Relaxed structures from a DFT study of IrH(CO)4 adsorbed on Ir(111) precovered with 5.8 NH per nm²

They can include metastable forms and reference structures, such as a clean host or a free molecule. Learned potentials proposed many of the starting structures, and made any amorphous part.

A slab (C4H7Ir97N6O4), relaxed in rev-vdW-DF2 with the first 64 atoms held:
118
Lattice="10.9144 0 0 -5.4572 9.4522 0 0 0 32.5" pbc="T T F"
Ir 1.364 0.788 6
Ir 4.093 0.788 6
Ir 6.822 0.788 6
Ir 9.55 0.788 6
Ir 0 3.151 6
Ir 2.729 3.151 6
Ir 5.457 3.151 6
Ir 8.186 3.151 6
Ir -1.364 5.514 6
Ir 1.364 5.514 6
Ir 4.093 5.514 6
Ir 6.822 5.514 6
Ir -2.729 7.877 6
Ir 0 7.877 6
Ir 2.729 7.877 6
Ir 5.457 7.877 6
Ir 0 0 8.228
Ir 2.729 0 8.228
Ir 5.457 0 8.228
Ir 8.186 0 8.228
Ir -1.364 2.363 8.228
Ir 1.364 2.363 8.228
Ir 4.093 2.363 8.228
Ir 6.822 2.363 8.228
Ir -2.729 4.726 8.228
Ir 0 4.726 8.228
Ir 2.729 4.726 8.228
Ir 5.457 4.726 8.228
Ir -4.093 7.089 8.228
Ir -1.364 7.089 8.228
Ir 1.364 7.089 8.228
Ir 4.093 7.089 8.228
Ir 0 1.575 10.456
Ir 2.729 1.575 10.456
Ir 5.457 1.575 10.456
Ir 8.186 1.575 10.456
Ir -1.364 3.938 10.456
Ir 1.364 3.938 10.456
Ir 4.093 3.938 10.456
Ir 6.822 3.938 10.456
Ir -2.729 6.301 10.456
Ir 0 6.301 10.456
Ir 2.729 6.301 10.456
Ir 5.457 6.301 10.456
Ir -4.093 8.665 10.456
Ir -1.364 8.665 10.456
Ir 1.364 8.665 10.456
Ir 4.093 8.665 10.456
Ir 1.364 0.788 12.684
Ir 4.093 0.788 12.684
Ir 6.822 0.788 12.684
Ir 9.55 0.788 12.684
Ir 0 3.151 12.684
Ir 2.729 3.151 12.684
Ir 5.457 3.151 12.684
Ir 8.186 3.151 12.684
Ir -1.364 5.514 12.684
Ir 1.364 5.514 12.684
Ir 4.093 5.514 12.684
Ir 6.822 5.514 12.684
Ir -2.729 7.877 12.684
Ir 0 7.877 12.684
Ir 2.729 7.877 12.684
Ir 5.457 7.877 12.684
Ir 0.009 0.016 14.931
Ir 2.73 0.007 14.921
Ir 6.836 2.346 14.923
Ir 1.369 2.363 14.895
Ir 4.097 2.37 14.853
Ir -2.729 4.732 14.879
Ir -0.019 4.726 14.881
Ir 2.715 4.699 14.915
Ir 5.461 4.712 14.903
Ir -1.366 7.082 14.903
Ir 1.37 7.074 14.906
Ir 4.093 7.086 14.866
Ir 6.814 7.088 14.905
Ir -0.003 9.45 14.896
Ir 2.735 9.45 14.912
Ir -1.357 2.369 14.98
Ir 5.435 1.58 17.061
Ir 1.334 3.92 17.135
Ir 6.848 3.913 17.072
Ir 2.779 6.288 17.106
Ir 5.42 6.305 17.099
Ir -4.1 8.623 17.108
Ir 1.385 8.631 17.076
Ir 4.098 8.666 17.121
Ir 2.754 1.568 17.177
Ir 0.07 6.298 17.239
Ir 0.003 1.523 17.256
Ir 8.12 1.528 17.314
Ir -1.382 3.925 17.264
Ir 4.115 3.937 17.253
Ir -2.791 6.275 17.262
Ir -1.363 8.656 17.252
N 4.179 2.297 18.439
N 0.052 4.714 18.464
N 8.073 4.652 18.473
N 4.11 5.57 18.453
N -2.808 7.903 18.466
N 0.103 7.925 18.451
C 1.41 2.242 18.591
H 3.99 8.376 18.796
C 7.681 1.35 19.203
Ir 9.661 0.617 19.507
H 4.145 2.262 19.466
H 0.103 4.645 19.489
H 8.063 4.616 19.5
H 4.106 5.584 19.479
H -2.83 7.943 19.491
H 0.13 7.949 19.476
O 1.555 2.381 19.786
O 6.877 1.524 20.058
C -0.971 2.161 20.531
C 4.081 8.955 21.011
O -0.934 3.116 21.183
O 4.052 8.242 21.925

A slab (C4H7Ir97N6O4), relaxed in rev-vdW-DF2 with the first 64 atoms held:
118
Lattice="10.9144 0 0 -5.4572 9.4522 0 0 0 32.5" pbc="T T F"
Ir 1.364 0.788 6
Ir 4.093 0.788 6
Ir 6.822 0.788 6
Ir 9.55 0.788 6
Ir 0 3.151 6
Ir 2.729 3.151 6
Ir 5.457 3.151 6
Ir 8.186 3.151 6
Ir -1.364 5.514 6
Ir 1.364 5.514 6
Ir 4.093 5.514 6
Ir 6.822 5.514 6
Ir -2.729 7.877 6
Ir 0 7.877 6
Ir 2.729 7.877 6
Ir 5.457 7.877 6
Ir 0 0 8.228
Ir 2.729 0 8.228
Ir 5.457 0 8.228
Ir 8.186 0 8.228
Ir -1.364 2.363 8.228
Ir 1.364 2.363 8.228
Ir 4.093 2.363 8.228
Ir 6.822 2.363 8.228
Ir -2.729 4.726 8.228
Ir 0 4.726 8.228
Ir 2.729 4.726 8.228
Ir 5.457 4.726 8.228
Ir -4.093 7.089 8.228
Ir -1.364 7.089 8.228
Ir 1.364 7.089 8.228
Ir 4.093 7.089 8.228
Ir 0 1.575 10.456
Ir 2.729 1.575 10.456
Ir 5.457 1.575 10.456
Ir 8.186 1.575 10.456
Ir -1.364 3.938 10.456
Ir 1.364 3.938 10.456
Ir 4.093 3.938 10.456
Ir 6.822 3.938 10.456
Ir -2.729 6.301 10.456
Ir 0 6.301 10.456
Ir 2.729 6.301 10.456
Ir 5.457 6.301 10.456
Ir -4.093 8.665 10.456
Ir -1.364 8.665 10.456
Ir 1.364 8.665 10.456
Ir 4.093 8.665 10.456
Ir 1.364 0.788 12.684
Ir 4.093 0.788 12.684
Ir 6.822 0.788 12.684
Ir 9.55 0.788 12.684
Ir 0 3.151 12.684
Ir 2.729 3.151 12.684
Ir 5.457 3.151 12.684
Ir 8.186 3.151 12.684
Ir -1.364 5.514 12.684
Ir 1.364 5.514 12.684
Ir 4.093 5.514 12.684
Ir 6.822 5.514 12.684
Ir -2.729 7.877 12.684
Ir 0 7.877 12.684
Ir 2.729 7.877 12.684
Ir 5.457 7.877 12.684
Ir 2.734 0.006 14.873
Ir 8.191 0.009 14.927
Ir 1.355 2.352 14.917
Ir 4.098 2.377 14.865
Ir 6.82 2.365 14.903
Ir 9.546 2.353 14.941
Ir -2.702 4.72 14.903
Ir 0.005 4.721 14.852
Ir 2.733 4.728 14.916
Ir 5.459 4.71 14.894
Ir -1.35 7.066 14.93
Ir 1.378 7.085 14.891
Ir 4.106 7.076 14.931
Ir 6.81 7.077 14.901
Ir -5.453 9.446 14.908
Ir 0.02 9.451 14.914
Ir 2.756 1.582 17.063
Ir -1.319 3.939 17.102
Ir 1.34 3.912 17.09
Ir -4.061 8.663 17.108
Ir -1.352 8.67 17.1
Ir 1.367 8.672 17.099
Ir 4.145 8.692 17.114
Ir 5.465 1.54 17.188
Ir 4.059 3.914 17.223
Ir 6.873 3.905 17.159
Ir 2.739 6.335 17.217
Ir 0.079 1.545 17.326
Ir 8.207 1.565 17.25
Ir -2.675 6.313 17.262
Ir 0.004 6.297 17.286
Ir 5.473 6.298 17.26
N 4.036 2.278 18.424
N 0.008 4.622 18.443
N 6.88 5.445 18.448
N -2.687 7.984 18.43
N 4.062 5.499 18.469
N 1.39 7.204 18.456
C 6.82 2.392 18.597
H 4.257 8.456 18.808
C 0.509 1.4 19.218
Ir 9.445 0.677 19.509
H 4.065 2.255 19.451
H 0.004 4.589 19.469
H 6.871 5.39 19.474
H 4.055 5.494 19.496
H 1.409 7.232 19.482
H -2.695 8.002 19.455
O 6.652 2.461 19.795
O 1.317 1.583 20.068
C 9.158 2.245 20.511
C 4.069 9.025 21.023
O -1.782 3.204 21.152
O 4.067 8.305 21.932

A slab (C4H7Ir97N6O4), relaxed in rev-vdW-DF2 with the first 64 atoms held:
118
Lattice="10.9144 0 0 -5.4572 9.4522 0 0 0 32.5" pbc="T T F"
Ir 1.364 0.788 6
Ir 4.093 0.788 6
Ir 6.822 0.788 6
Ir 9.55 0.788 6
Ir 0 3.151 6
Ir 2.729 3.151 6
Ir 5.457 3.151 6
Ir 8.186 3.151 6
Ir -1.364 5.514 6
Ir 1.364 5.514 6
Ir 4.093 5.514 6
Ir 6.822 5.514 6
Ir -2.729 7.877 6
Ir 0 7.877 6
Ir 2.729 7.877 6
Ir 5.457 7.877 6
Ir 0 0 8.228
Ir 2.729 0 8.228
Ir 5.457 0 8.228
Ir 8.186 0 8.228
Ir -1.364 2.363 8.228
Ir 1.364 2.363 8.228
Ir 4.093 2.363 8.228
Ir 6.822 2.363 8.228
Ir -2.729 4.726 8.228
Ir 0 4.726 8.228
Ir 2.729 4.726 8.228
Ir 5.457 4.726 8.228
Ir -4.093 7.089 8.228
Ir -1.364 7.089 8.228
Ir 1.364 7.089 8.228
Ir 4.093 7.089 8.228
Ir 0 1.575 10.456
Ir 2.729 1.575 10.456
Ir 5.457 1.575 10.456
Ir 8.186 1.575 10.456
Ir -1.364 3.938 10.456
Ir 1.364 3.938 10.456
Ir 4.093 3.938 10.456
Ir 6.822 3.938 10.456
Ir -2.729 6.301 10.456
Ir 0 6.301 10.456
Ir 2.729 6.301 10.456
Ir 5.457 6.301 10.456
Ir -4.093 8.665 10.456
Ir -1.364 8.665 10.456
Ir 1.364 8.665 10.456
Ir 4.093 8.665 10.456
Ir 1.364 0.788 12.684
Ir 4.093 0.788 12.684
Ir 6.822 0.788 12.684
Ir 9.55 0.788 12.684
Ir 0 3.151 12.684
Ir 2.729 3.151 12.684
Ir 5.457 3.151 12.684
Ir 8.186 3.151 12.684
Ir -1.364 5.514 12.684
Ir 1.364 5.514 12.684
Ir 4.093 5.514 12.684
Ir 6.822 5.514 12.684
Ir -2.729 7.877 12.684
Ir 0 7.877 12.684
Ir 2.729 7.877 12.684
Ir 5.457 7.877 12.684
Ir 0.004 0.004 14.915
Ir 2.735 0.003 14.874
Ir 5.472 0.002 14.927
Ir 8.188 0.019 14.925
Ir 1.358 2.357 14.915
Ir 4.094 2.375 14.859
Ir 6.823 2.362 14.91
Ir -2.715 4.731 14.868
Ir 0 4.719 14.872
Ir 2.733 4.728 14.922
Ir 5.469 4.708 14.903
Ir -1.344 7.07 14.918
Ir 1.379 7.087 14.889
Ir 4.096 7.084 14.884
Ir 6.82 7.081 14.91
Ir -1.363 2.367 14.98
Ir 2.775 1.587 17.049
Ir 1.337 3.905 17.066
Ir 6.878 3.951 17.061
Ir 5.439 6.289 17.087
Ir -4.063 8.632 17.1
Ir -1.374 8.634 17.111
Ir 1.37 8.646 17.087
Ir 4.152 8.676 17.118
Ir 5.464 1.534 17.225
Ir 4.116 3.928 17.242
Ir 0.091 1.536 17.318
Ir 8.181 1.517 17.347
Ir -1.362 3.896 17.256
Ir -2.738 6.311 17.268
Ir 0.045 6.301 17.287
Ir 2.768 6.309 17.256
N 4.024 2.297 18.433
N 0.079 4.636 18.45
N 8.105 4.68 18.463
N 4.184 5.531 18.477
N 1.415 7.204 18.471
N -2.721 7.957 18.457
C 6.754 1.672 18.767
H 4.263 8.381 18.795
C 0.572 1.429 19.2
Ir 9.555 0.61 19.537
H 4.034 2.255 19.46
H 0.096 4.609 19.477
H 8.084 4.628 19.489
H 4.199 5.531 19.503
H 1.423 7.245 19.497
H -2.738 7.997 19.481
O 6.574 1.808 19.943
O 1.373 1.669 20.043
C 9.174 2.137 20.552
C 4.36 8.953 21.027
O 9.017 3.1 21.175
O 4.488 8.243 21.935

A slab (C4H7Ir97N6O4), relaxed in rev-vdW-DF2 with the first 64 atoms held:
118
Lattice="10.9144 0 0 -5.4572 9.4522 0 0 0 32.5" pbc="T T F"
Ir 1.364 0.788 6
Ir 4.093 0.788 6
Ir 6.822 0.788 6
Ir 9.55 0.788 6
Ir 0 3.151 6
Ir 2.729 3.151 6
Ir 5.457 3.151 6
Ir 8.186 3.151 6
Ir -1.364 5.514 6
Ir 1.364 5.514 6
Ir 4.093 5.514 6
Ir 6.822 5.514 6
Ir -2.729 7.877 6
Ir 0 7.877 6
Ir 2.729 7.877 6
Ir 5.457 7.877 6
Ir 0 0 8.228
Ir 2.729 0 8.228
Ir 5.457 0 8.228
Ir 8.186 0 8.228
Ir -1.364 2.363 8.228
Ir 1.364 2.363 8.228
Ir 4.093 2.363 8.228
Ir 6.822 2.363 8.228
Ir -2.729 4.726 8.228
Ir 0 4.726 8.228
Ir 2.729 4.726 8.228
Ir 5.457 4.726 8.228
Ir -4.093 7.089 8.228
Ir -1.364 7.089 8.228
Ir 1.364 7.089 8.228
Ir 4.093 7.089 8.228
Ir 0 1.575 10.456
Ir 2.729 1.575 10.456
Ir 5.457 1.575 10.456
Ir 8.186 1.575 10.456
Ir -1.364 3.938 10.456
Ir 1.364 3.938 10.456
Ir 4.093 3.938 10.456
Ir 6.822 3.938 10.456
Ir -2.729 6.301 10.456
Ir 0 6.301 10.456
Ir 2.729 6.301 10.456
Ir 5.457 6.301 10.456
Ir -4.093 8.665 10.456
Ir -1.364 8.665 10.456
Ir 1.364 8.665 10.456
Ir 4.093 8.665 10.456
Ir 1.364 0.788 12.684
Ir 4.093 0.788 12.684
Ir 6.822 0.788 12.684
Ir 9.55 0.788 12.684
Ir 0 3.151 12.684
Ir 2.729 3.151 12.684
Ir 5.457 3.151 12.684
Ir 8.186 3.151 12.684
Ir -1.364 5.514 12.684
Ir 1.364 5.514 12.684
Ir 4.093 5.514 12.684
Ir 6.822 5.514 12.684
Ir -2.729 7.877 12.684
Ir 0 7.877 12.684
Ir 2.729 7.877 12.684
Ir 5.457 7.877 12.684
Ir 0 0.005 14.924
Ir 8.188 0.019 14.929
Ir 1.356 2.351 14.911
Ir 4.098 2.363 14.875
Ir 6.829 2.37 14.884
Ir -2.714 4.73 14.888
Ir 0.002 4.717 14.917
Ir 2.719 4.714 14.888
Ir 5.464 4.702 14.904
Ir -1.355 7.074 14.911
Ir 1.376 7.074 14.909
Ir 4.098 7.09 14.864
Ir 6.822 7.081 14.891
Ir 0.007 9.439 14.895
Ir -2.712 9.45 14.901
Ir -1.364 2.37 14.976
Ir 2.785 1.57 17.074
Ir 5.497 1.573 17.094
Ir 6.848 3.92 17.085
Ir 2.794 6.31 17.123
Ir 5.448 6.305 17.072
Ir -4.06 8.637 17.07
Ir 1.406 8.608 17.09
Ir 4.115 8.654 17.122
Ir 1.39 3.899 17.205
Ir -2.759 6.289 17.236
Ir 0.088 6.271 17.239
Ir 0.049 1.513 17.318
Ir 8.169 1.518 17.339
Ir -1.353 3.911 17.252
Ir 4.185 3.913 17.267
Ir -1.346 8.71 17.267
N 2.791 3.057 18.419
N 8.104 4.669 18.447
N 4.152 5.581 18.429
N 0.099 7.913 18.445
N 0.056 4.682 18.485
N -2.789 7.916 18.454
C 6.599 1.628 18.726
H 4.204 8.331 18.793
C 0.437 1.353 19.225
H 2.739 2.965 19.44
Ir 9.428 0.552 19.531
H 8.09 4.626 19.473
H 0.066 4.655 19.512
H 4.16 5.583 19.455
H -2.829 7.959 19.478
H 0.131 7.955 19.47
O 6.436 1.668 19.908
O 1.211 1.553 20.108
C 9.013 2.085 20.526
C 4.243 8.903 21.03
O 8.843 3.053 21.136
O 4.353 8.204 21.947

A slab (C4H7Ir97N6O4), relaxed in rev-vdW-DF2 with the first 64 atoms held:
118
Lattice="10.9144 0 0 -5.4572 9.4522 0 0 0 32.5" pbc="T T F"
Ir 1.364 0.788 6
Ir 4.093 0.788 6
Ir 6.822 0.788 6
Ir 9.55 0.788 6
Ir 0 3.151 6
Ir 2.729 3.151 6
Ir 5.457 3.151 6
Ir 8.186 3.151 6
Ir -1.364 5.514 6
Ir 1.364 5.514 6
Ir 4.093 5.514 6
Ir 6.822 5.514 6
Ir -2.729 7.877 6
Ir 0 7.877 6
Ir 2.729 7.877 6
Ir 5.457 7.877 6
Ir 0 0 8.228
Ir 2.729 0 8.228
Ir 5.457 0 8.228
Ir 8.186 0 8.228
Ir -1.364 2.363 8.228
Ir 1.364 2.363 8.228
Ir 4.093 2.363 8.228
Ir 6.822 2.363 8.228
Ir -2.729 4.726 8.228
Ir 0 4.726 8.228
Ir 2.729 4.726 8.228
Ir 5.457 4.726 8.228
Ir -4.093 7.089 8.228
Ir -1.364 7.089 8.228
Ir 1.364 7.089 8.228
Ir 4.093 7.089 8.228
Ir 0 1.575 10.456
Ir 2.729 1.575 10.456
Ir 5.457 1.575 10.456
Ir 8.186 1.575 10.456
Ir -1.364 3.938 10.456
Ir 1.364 3.938 10.456
Ir 4.093 3.938 10.456
Ir 6.822 3.938 10.456
Ir -2.729 6.301 10.456
Ir 0 6.301 10.456
Ir 2.729 6.301 10.456
Ir 5.457 6.301 10.456
Ir -4.093 8.665 10.456
Ir -1.364 8.665 10.456
Ir 1.364 8.665 10.456
Ir 4.093 8.665 10.456
Ir 1.364 0.788 12.684
Ir 4.093 0.788 12.684
Ir 6.822 0.788 12.684
Ir 9.55 0.788 12.684
Ir 0 3.151 12.684
Ir 2.729 3.151 12.684
Ir 5.457 3.151 12.684
Ir 8.186 3.151 12.684
Ir -1.364 5.514 12.684
Ir 1.364 5.514 12.684
Ir 4.093 5.514 12.684
Ir 6.822 5.514 12.684
Ir -2.729 7.877 12.684
Ir 0 7.877 12.684
Ir 2.729 7.877 12.684
Ir 5.457 7.877 12.684
Ir 2.733 0.006 14.882
Ir 8.192 0.007 14.916
Ir 9.556 2.346 14.913
Ir 1.372 2.372 14.909
Ir 4.097 2.361 14.909
Ir 6.816 2.362 14.881
Ir -2.73 4.732 14.896
Ir -0.004 4.719 14.891
Ir 2.736 4.717 14.882
Ir 5.466 4.718 14.901
Ir -1.353 7.087 14.891
Ir 1.381 7.092 14.912
Ir 4.087 7.085 14.921
Ir 6.816 7.097 14.919
Ir -0.007 9.447 14.908
Ir 5.459 9.444 14.916
Ir 0.032 1.578 17.122
Ir -1.367 3.937 17.101
Ir 1.342 3.935 17.131
Ir 6.847 3.955 17.137
Ir -2.712 6.306 17.105
Ir 0.015 6.286 17.104
Ir 5.464 6.271 17.11
Ir -1.343 8.633 17.134
Ir 1.353 8.667 17.116
Ir 2.767 1.642 17.162
Ir 5.392 1.558 17.17
Ir 4.153 3.87 17.167
Ir 4.098 8.657 17.174
Ir 8.249 1.551 17.282
Ir 2.727 6.345 17.281
Ir -4.127 8.619 17.284
N 6.762 0.75 18.416
N 1.388 0.855 18.418
N 8.211 3.234 18.426
N 1.288 5.471 18.428
N 4.164 5.459 18.418
N -2.647 7.818 18.43
H 4.104 8.647 19.003
H 6.763 0.731 19.442
H 1.373 0.868 19.444
H 8.242 3.282 19.449
H 4.177 5.469 19.444
H 1.229 5.478 19.451
H -2.626 7.765 19.453
C 9.771 1.113 20.708
C 5.637 7.504 20.712
C 2.32 7.889 20.7
O -1.017 2.262 20.786
O 6.572 6.824 20.786
O 1.262 7.424 20.775
Ir 4.089 8.651 20.869
C 4.08 8.65 22.792
O 4.077 8.649 23.943

A slab (C4H7Ir97N6O4), relaxed in rev-vdW-DF2 with the first 64 atoms held:
118
Lattice="10.9144 0 0 -5.4572 9.4522 0 0 0 32.5" pbc="T T F"
Ir 1.364 0.788 6
Ir 4.093 0.788 6
Ir 6.822 0.788 6
Ir 9.55 0.788 6
Ir 0 3.151 6
Ir 2.729 3.151 6
Ir 5.457 3.151 6
Ir 8.186 3.151 6
Ir -1.364 5.514 6
Ir 1.364 5.514 6
Ir 4.093 5.514 6
Ir 6.822 5.514 6
Ir -2.729 7.877 6
Ir 0 7.877 6
Ir 2.729 7.877 6
Ir 5.457 7.877 6
Ir 0 0 8.228
Ir 2.729 0 8.228
Ir 5.457 0 8.228
Ir 8.186 0 8.228
Ir -1.364 2.363 8.228
Ir 1.364 2.363 8.228
Ir 4.093 2.363 8.228
Ir 6.822 2.363 8.228
Ir -2.729 4.726 8.228
Ir 0 4.726 8.228
Ir 2.729 4.726 8.228
Ir 5.457 4.726 8.228
Ir -4.093 7.089 8.228
Ir -1.364 7.089 8.228
Ir 1.364 7.089 8.228
Ir 4.093 7.089 8.228
Ir 0 1.575 10.456
Ir 2.729 1.575 10.456
Ir 5.457 1.575 10.456
Ir 8.186 1.575 10.456
Ir -1.364 3.938 10.456
Ir 1.364 3.938 10.456
Ir 4.093 3.938 10.456
Ir 6.822 3.938 10.456
Ir -2.729 6.301 10.456
Ir 0 6.301 10.456
Ir 2.729 6.301 10.456
Ir 5.457 6.301 10.456
Ir -4.093 8.665 10.456
Ir -1.364 8.665 10.456
Ir 1.364 8.665 10.456
Ir 4.093 8.665 10.456
Ir 1.364 0.788 12.684
Ir 4.093 0.788 12.684
Ir 6.822 0.788 12.684
Ir 9.55 0.788 12.684
Ir 0 3.151 12.684
Ir 2.729 3.151 12.684
Ir 5.457 3.151 12.684
Ir 8.186 3.151 12.684
Ir -1.364 5.514 12.684
Ir 1.364 5.514 12.684
Ir 4.093 5.514 12.684
Ir 6.822 5.514 12.684
Ir -2.729 7.877 12.684
Ir 0 7.877 12.684
Ir 2.729 7.877 12.684
Ir 5.457 7.877 12.684
Ir 0.003 0.001 14.923
Ir 5.465 0.002 14.914
Ir 8.19 0.013 14.934
Ir 1.361 2.348 14.923
Ir 4.09 2.369 14.854
Ir 6.823 2.36 14.913
Ir -2.716 4.73 14.875
Ir -0.004 4.724 14.879
Ir 2.725 4.712 14.899
Ir 5.468 4.701 14.909
Ir -1.358 7.078 14.901
Ir 1.376 7.082 14.91
Ir 4.098 7.085 14.868
Ir 6.819 7.081 14.898
Ir -2.713 9.45 14.902
Ir -1.363 2.365 14.979
Ir 2.786 1.579 17.053
Ir 1.346 3.919 17.063
Ir 6.885 3.935 17.068
Ir 2.798 6.291 17.112
Ir 5.44 6.292 17.095
Ir -4.072 8.62 17.079
Ir 1.41 8.604 17.1
Ir 4.122 8.656 17.134
Ir 5.473 1.579 17.199
Ir -1.338 8.636 17.25
Ir 0.096 1.533 17.295
Ir -1.347 3.907 17.276
Ir 4.107 3.93 17.253
Ir -2.767 6.278 17.257
Ir 0.09 6.264 17.264
Ir 8.188 1.508 17.354
N 4.031 2.303 18.442
N 0.116 4.64 18.478
N 8.111 4.665 18.473
N 4.125 5.563 18.452
N -2.796 7.91 18.46
N 0.113 7.892 18.461
C 6.733 1.498 18.758
H 4.194 8.348 18.806
C 0.563 1.445 19.188
Ir 9.568 0.598 19.535
H 4.046 2.247 19.468
H 0.147 4.601 19.504
H 8.09 4.627 19.499
H 4.121 5.585 19.477
H -2.821 7.945 19.485
H 0.136 7.939 19.486
O 6.544 1.499 19.942
O 1.36 1.702 20.03
C 9.133 2.114 20.54
C 4.441 8.959 21.028
O 8.908 3.069 21.154
O 4.609 8.267 21.942

A slab (C4H7Ir97N6O4), relaxed in rev-vdW-DF2 with the first 64 atoms held:
118
Lattice="10.9144 0 0 -5.4572 9.4522 0 0 0 32.5" pbc="T T F"
Ir 1.364 0.788 6
Ir 4.093 0.788 6
Ir 6.822 0.788 6
Ir 9.55 0.788 6
Ir 0 3.151 6
Ir 2.729 3.151 6
Ir 5.457 3.151 6
Ir 8.186 3.151 6
Ir -1.364 5.514 6
Ir 1.364 5.514 6
Ir 4.093 5.514 6
Ir 6.822 5.514 6
Ir -2.729 7.877 6
Ir 0 7.877 6
Ir 2.729 7.877 6
Ir 5.457 7.877 6
Ir 0 0 8.228
Ir 2.729 0 8.228
Ir 5.457 0 8.228
Ir 8.186 0 8.228
Ir -1.364 2.363 8.228
Ir 1.364 2.363 8.228
Ir 4.093 2.363 8.228
Ir 6.822 2.363 8.228
Ir -2.729 4.726 8.228
Ir 0 4.726 8.228
Ir 2.729 4.726 8.228
Ir 5.457 4.726 8.228
Ir -4.093 7.089 8.228
Ir -1.364 7.089 8.228
Ir 1.364 7.089 8.228
Ir 4.093 7.089 8.228
Ir 0 1.575 10.456
Ir 2.729 1.575 10.456
Ir 5.457 1.575 10.456
Ir 8.186 1.575 10.456
Ir -1.364 3.938 10.456
Ir 1.364 3.938 10.456
Ir 4.093 3.938 10.456
Ir 6.822 3.938 10.456
Ir -2.729 6.301 10.456
Ir 0 6.301 10.456
Ir 2.729 6.301 10.456
Ir 5.457 6.301 10.456
Ir -4.093 8.665 10.456
Ir -1.364 8.665 10.456
Ir 1.364 8.665 10.456
Ir 4.093 8.665 10.456
Ir 1.364 0.788 12.684
Ir 4.093 0.788 12.684
Ir 6.822 0.788 12.684
Ir 9.55 0.788 12.684
Ir 0 3.151 12.684
Ir 2.729 3.151 12.684
Ir 5.457 3.151 12.684
Ir 8.186 3.151 12.684
Ir -1.364 5.514 12.684
Ir 1.364 5.514 12.684
Ir 4.093 5.514 12.684
Ir 6.822 5.514 12.684
Ir -2.729 7.877 12.684
Ir 0 7.877 12.684
Ir 2.729 7.877 12.684
Ir 5.457 7.877 12.684
Ir 5.447 0.002 14.909
Ir 8.185 0.009 14.892
Ir -1.357 2.363 14.883
Ir 1.384 2.369 14.893
Ir 4.089 2.371 14.917
Ir 6.809 2.36 14.898
Ir -2.728 4.737 14.895
Ir 0.008 4.737 14.905
Ir 2.742 4.718 14.938
Ir 5.458 4.716 14.95
Ir -1.343 7.091 14.93
Ir 1.357 7.091 14.897
Ir 4.085 7.08 14.879
Ir 6.812 7.089 14.89
Ir -5.455 9.449 14.91
Ir -2.738 9.448 14.892
Ir 8.238 1.536 17.144
Ir -0.004 1.639 17.088
Ir -1.351 3.94 17.07
Ir 1.327 3.973 17.074
Ir -2.718 6.298 17.097
Ir 2.701 6.336 17.114
Ir 5.405 6.315 17.099
Ir 1.389 8.714 17.053
Ir 4.006 8.678 17.139
Ir 2.7 1.64 17.243
Ir 5.494 1.552 17.175
Ir 6.916 4.058 17.217
Ir -1.354 8.649 17.197
Ir -0.018 6.333 17.405
Ir -4.179 8.691 17.398
Ir 3.988 4.025 17.508
N 4.135 0.791 18.419
N 8.301 3.125 18.409
N 5.582 3.163 18.351
N -2.713 7.773 18.432
N 1.248 0.964 18.483
N 5.247 7.799 18.461
H 2.749 6.618 18.78
C -0.277 6.569 19.235
H 4.147 0.81 19.447
H 5.616 3.086 19.376
H 8.331 3.13 19.434
C 3.426 3.989 19.44
Ir 1.729 5.166 19.424
H 1.211 1.018 19.508
H -2.602 7.73 19.452
H 5.203 7.786 19.486
C 0.667 3.808 20.165
O -0.762 6.92 20.253
O 3.881 3.411 20.391
O 0.036 2.987 20.681
C 2.159 6.104 21.029
O 2.399 6.61 22.037
